Simulation summary

Within GGA-PBEsol, Cu₂ZnSnO₄ (space group #164) (-0.5% (0001) biaxial strain) is found to have a V/N of 12.9 Å³ per atom. Within GGA-PBE, ScGaP₂O₈ (space group #81) (+2% biaxial (001) strain at constant perpendicular cell length) (remark: doubtful: it includes the strain energy of another functional's geometry) is found to have a strain energy E_s of -1.578 meV per atom. SrBa2F6 (space group P-3m1) was studied in r²SCAN, where its electron band mass equals 0.51 mₑ. Measurements on Fe (Im-3m) find a C12 of 141 GPa (α, bcc, single crystal, 298 K), a C44 of 116 GPa (α, 298 K), an ordered moment of 2.2 μB (for Fe, polarized neutron diffraction), a Poisson's ratio of 0.29 (Armco iron), a longitudinal speed of sound of 5.85 km/s (polycrystal, 293 K) and a transverse speed of sound of 3200 m/s, or 3.2 km/s. Within GGA-PBEsol, bcc Fe (space group #229) is found to have a C12 of 183.3 GPa, a C44 of 126.0 GPa, a largest single-site spin moment (m_max) of 2.130 μB, a Poisson's ratio (Hill) of 0.310, a speed of sound (longitudinal, polycrystalline) of 6.543 km s⁻¹ and a shear sound speed (polycrystalline) of 3.435 km s⁻¹.